Cu₂ZnSiO₄ (space group C2/m), fluorine at the oxygen position (4-fold site), 1 in 16
functional: r²SCAN
a: 11.46 Å
lattice parameter b: 2.794 Å
c: 5.252 Å
average distance from the impurity site to the 4 nearest atoms: 2.092 Å
change in average atomic volume: 0.756 %

AgCuF₆ (space group R3̄), gold at the copper position, 1 in 4
functional: r2SCAN+rVV10
net magnetic moment of the simulation cell (spin only): 2 μB
maximum atom-resolved spin moment: 1.048 μB

SrN6 (space group Fddd), O substituting for N (3-fold site), 1 in 36
functional: r²SCAN
a: 6.101 Å
lattice parameter b: 11.55 Å
c: 11.80 Å
average distance from the dopant atom to the nearest neighboring atom: 1.315 Å
change in average atomic volume: -0.339 %

NaBa₄CuC₂O₁₀ (space group I4̄2m), neutral barium interstitial, 36-atom cell, from the pure elements
functional: rev-vdW-DF2
remark: doubtful: it includes the strain energy of another functional's geometry
formation energy: 1.99 eV

inverse trirutile Cr₂WO₆ (space group P4₂/mnm), (1 0 0) facet, 6.8 Å film
functional: HSE
remark: not the ground state
calculated band gap: 1.78 eV

Zr2CoAl8 (space group P4/mmm), neutral Al vacancy (site 2 of 3), 33-atom cell
functional: HSE
density of states within about 0.4 eV of the Fermi energy: 0.287 states/eV per atom

TiTaNiAu (space group P4mm), (1 1 0) facet, 6.7 Å film
functional: HSE
density of states within about 0.2 eV of the Fermi energy: 0.509 states/eV per atom

Au₂GeO₃ (space group Cc)
functional: M05
median energy of optical excitations: 8.334 eV